detailed balance with unit sticking on rev-vdW-DF2 predicts that ZrF3 adsorbed on Al-terminated D023-ZrAl3(110) (remark: this method missed its lab check on binding energies) has a log10 of the desorption rate constant in s⁻¹ at 200 °C of -10.1, a log10 of the desorption rate constant in s⁻¹ at 300 °C of -5.3 and a log10 of the desorption rate constant in s⁻¹ at 400 °C of -1.9.